Q: What does DFT (r2SCAN) give for La diffusing interstitially in tantalum nitride (Ta5N6) (P6_3/mcm, No. 193)?
A: The net atomic charge of La from Bader analysis, lowest-energy state is 1.58 e, the m_La, lowest-energy state is 0 μB, the ground-state relaxation volume is 20.8 Å^3 and the minimum La-N distance in the ground state is 2.36 Å.

Task: estimate the DFT (r2SCAN) result for the La_Ti defect in titanium disilicide (Cmcm, No. 63).
Answer: partial charge on lanthanum from Bader analysis 0.94 e, local magnetic moment on La 0 μB, defect relaxation volume 25.5 Å^3, closest La-Si contact 2.73 Å and closest La-Ti contact 3.33 Å